With optB88-vdW, we obtain for BaAl4 (space group I4/mmm) (remark: without LO-TO splitting) a highest phonon wavenumber at q = 0 (without LO–TO splitting) of 315 cm-1.

With MACE-MPA-0 (machine-learned potential), we obtain for lithium bismuth oxide (LiBiO3) (space group R-3c, #167) a mean atomic volume of 12.5 Å^3/atom.

Calculations on scandium tin nitride (ScSn3N4) (space group Pm-3m, #221) with DFT-PBE yield a lowest zone-center optical phonon frequency (negative if imaginary) of 79.63 cm-1.

Calculations on zirconium ruthenium nitride (ZrRuN2) (space group R-3m, #166) with DFT-PBEsol (remark: without LO-TO splitting) yield a highest phonon wavenumber at q = 0 (without LO–TO splitting) of 601 cm-1.

With LAK, we obtain for Mg3NiO4 (space group Pm-3m) a largest single-site spin moment (m_max) of 1.497 μ_B.

Calculations on Ag2Cu3 intermetallic (space group R-3m, #166) with TPSS (remark: doubtful: it includes the strain energy of another functional's geometry) yield a ΔEf of 0.11 eV/atom.

With AM05, we obtain for zirconium nitride (ZrN) (space group Fm-3m, #225) (at 9 GPa) a total density of states (TDOS) at EF of 0.315 states/eV per atom and a Fermi-surface average of vF of 10.75 10⁵ m/s.

With DFT (r2SCAN), we obtain for ordered ThNBr0.5Cl0.5 (space group P21/m, #11) an electron band mass of 0.71 mₑ.